DFT results

compound & system & theory & remark & Rh–C distance in the transition state, breaking bond [Å] & abs(ν_imag) at the TS, rigid slab [cm-1] & net atomic Bader charges summed over the adsorbate in the transition state [e] & ZPE correction to Ea,fwd [eV] \\
\hline
reaction RhCl(CO)2* → RhCl(CO)* + CO* on Si-terminated MnP-type RhSi(011) (axes b < a < c) precovered with 7.6 Cl per nm² & periodic surface cell of 1.58 square nanometres & rev-vdW-DF2 & the layer rearranges into a higher form than its reference, and a lower one may exist & 2.85 & 109 & -0.90 & -0.02 \\